First-principles data

gallium replacing silicon at site 7, surrounded by 4 Ti, 2 Ge and 2 Si, in an amorphous Ti0.33(Si,Ge)0.67 film contacting Si0.5Ge0.5 (sample 4) / r2SCAN / volume added by the dopant 2.05 Å³ / energy left once the dopant is taken out 0.00089 eV / volume change left once the dopant is taken out, in size 0.0045 Å³
Ga substituting for Si on the film side of the interface between Si and amorphous Ti0.50Si0.50 (sample 15, site 7, coordinated by 7 Ti and 1 Si) / r2SCAN / volume added by the dopant 1.65 Å³ / energy left once the dopant is taken out 0.00061 eV / volume change left once the dopant is taken out, in size 0.080 Å³
boron replacing silicon at site 2, surrounded by 2 Ti, 3 Ge and 1 Si, in an amorphous Ti0.33(Si,Ge)0.67 film contacting Si0.5Ge0.5 (sample 3) / r2SCAN / volume added by the dopant -9.35 Å³ / energy left once the dopant is taken out 0.0014 eV / volume change left once the dopant is taken out, in size 0.099 Å³
P substituting for Si on the film side of the interface between Si and amorphous Ni0.50Si0.50 (sample 3, site 1, coordinated by 1 Ni and 3 Si) / r2SCAN / volume added by the dopant 0.730 Å³ / energy left once the dopant is taken out 0.0013 eV / volume change left once the dopant is taken out, in size 0.34 Å³
P substituting for Si on the film side of the interface between Si and amorphous Ti0.50Si0.50 (sample 23, site 2, coordinated by 5 Ti and 2 Si) / r2SCAN / volume added by the dopant 0.626 Å³ / energy left once the dopant is taken out 0.00035 eV / volume change left once the dopant is taken out, in size 0.014 Å³
B for Si in plane 4 (site 1, with 4 Si as neighbours) at a contact of amorphous Ti0.50Si0.50 on Si, sample 23 / r2SCAN / volume added by the dopant -11.2 Å³ / energy left once the dopant is taken out 0.00032 eV / volume change left once the dopant is taken out, in size 0.061 Å³
In for Si in plane 1 (site 2, with 1 Ti, 3 Ge and 1 Si as neighbours) at a contact of amorphous Ti0.33(Si,Ge)0.67 on Si0.5Ge0.5, sample 3 / r2SCAN / volume added by the dopant 10.2 Å³ / energy left once the dopant is taken out 0.00071 eV / volume change left once the dopant is taken out, in size 0.17 Å³
S substituting for Si on the film side of the interface between Si and amorphous Ti0.33Si0.67 (sample 1, site 12, coordinated by 4 Ti and 4 Si) / r2SCAN / volume added by the dopant 3.59 Å³ / energy left once the dopant is taken out 0.00 eV / volume change left once the dopant is taken out, in size 0.0085 Å³
As for Ge in the film (site 6, with 5 Ti and 2 Si as neighbours) at a contact of amorphous Ti0.50(Si,Ge)0.50 on Si0.5Ge0.5, sample 6 / r2SCAN / volume added by the dopant 0.364 Å³ / energy left once the dopant is taken out 0.0013 eV / volume change left once the dopant is taken out, in size 0.12 Å³
substitutional As on Si site 2 of plane 4, with 4 Si nearest neighbors, in sample 2 of an amorphous Co0.50Si0.50 contact to Si / r2SCAN / volume added by the dopant 2.50 Å³ / energy left once the dopant is taken out 0.00022 eV / volume change left once the dopant is taken out, in size 0.21 Å³
amorphous Ti0.50(Si,Ge)0.50 contact on Si0.5Ge0.5 (sample 9) with Sn in place of the plane-1 Si atom at site 1 (adjacent to 1 Ti, 2 Ge and 2 Si) / r2SCAN / volume added by the dopant 7.80 Å³ / energy left once the dopant is taken out 0.00052 eV / volume change left once the dopant is taken out, in size 0.28 Å³
substitutional Sb on Ge site 3 of plane 4, with 2 Ge and 2 Si nearest neighbors, in sample 22 of an amorphous Ti0.50(Si,Ge)0.50 contact to Si0.5Ge0.5 / r2SCAN / volume added by the dopant 7.24 Å³ / energy left once the dopant is taken out 0.00076 eV / volume change left once the dopant is taken out, in size 0.18 Å³
Se-doped a-Ti0.50Si0.50/Si contact (wide sample 4, dopant on Si site 2 in the film, next to 5 Ti + 2 Si) / r2SCAN / volume added by the dopant 5.43 Å³ / energy left once the dopant is taken out 0.00024 eV / volume change left once the dopant is taken out, in size 0.11 Å³
substitutional Se on Ge site 7 (3 Ti, 2 Ge and 1 Si neighbors) in plane 1 of the amorphous Ti0.50(Si,Ge)0.50/Si0.5Ge0.5 contact (wide sample 3) / r2SCAN / volume added by the dopant 2.49 Å³ / energy left once the dopant is taken out 0.00080 eV / volume change left once the dopant is taken out, in size 0.014 Å³
substitutional In on Si site 4 of plane 2, with 4 Si nearest neighbors, in sample 24 of an amorphous Ti0.50Si0.50 contact to Si / r2SCAN / volume added by the dopant 6.66 Å³ / energy left once the dopant is taken out 9e-05 eV / volume change left once the dopant is taken out, in size 0.077 Å³
S dopant occupying the Ge position surrounded by 8 Ti and 1 Si within amorphous Ti0.62(Si,Ge)0.38 in contact with Si0.5Ge0.5 (site 10 of sample 1) / r2SCAN / volume added by the dopant -3.37 Å³ / energy left once the dopant is taken out 0.00064 eV / volume change left once the dopant is taken out, in size 0.0044 Å³